First-principles data

Formula; Space group; Method; Root-mean-square displacement of Te along one axis at 298 K by HSE06 [Å]; Mean frequency of Te's vibrations by HSE06 [cm⁻¹]
Cu3TaTe4; P-43m; harmonic phonons in HSE06 (as a correction to r²SCAN's); 0.1093; 120